First-principles data

* CsNa<sub>2</sub>TaTeSe<sub>3</sub> (Cm): WC m<sub>h</sub>* (harmonic average over directions) 0.891 m₀